Computed values

Interstitial Co in CuGaOS [P21/c] was studied in r2SCAN, against HSE06's band edges, where its donor transition level below the conduction band minimum equals 0.25 eV and its ionization energy of the deepest defect level, measured from the nearer band edge equals 0.25 eV.

HfCu$_2$Ba$_2$S$_5$ [C2/m] was studied in HSE06, where its net magnetization equals 0.00 μB/atom.

Within HSE06, Ge$_4$SeS$_3$ [P-1] is found to have a calculated smallest direct band-gap energy E$_g$,dir of 1.63 eV and a calculated fundamental gap including spin–orbit effects of 1.62 eV.

InTh$_3$C$_2$ [P6$_3$/mmc] was studied in r2SCAN, where its average volume per atom equals 23.6 A^3/atom.

Within r2SCAN, the (041) surface of Zr4N [Cmce] is found to have a WF of 3.81 eV.

Within r2SCAN+rVV10, the (211) facet of GaCuSr [P2$_1$3] is found to have a surface energy per unit area of 1.03 J/m^2.

Within r2SCANh, Cd$_{11}$TcAs$_{24}$ [C222] is found to have a net magnetization of 0.08 μB/atom.

Ta$_2$NdO$_6$F [Imma] was studied in r2SCAN+rVV10, where its ΔE$_f$ equals -3.43 eV per atom.